compound	symmetry	case	functional	remark	effective carrier density derived from the magnitude of the averaged Hall coefficient at 295 K [×10²² cm⁻³]	Hall mobility per nanometre of carrier mean free path (T = 295 K) [cm²/(V s)]
Al3 Si2 Y2	No. 12	relaxed using the r2SCAN functional, b the shortest axis and a the longest	HSE06 + Boltzmann transport with a constant mean free path	the same calculation in r2SCAN missed its lab check	1.23	2.54
Pt5Se4	P21/c	r2SCAN structure, axes b < a < c	PBEsol + Boltzmann transport with a constant mean free path	the same calculation in r2SCAN missed its lab check	2.13	1.24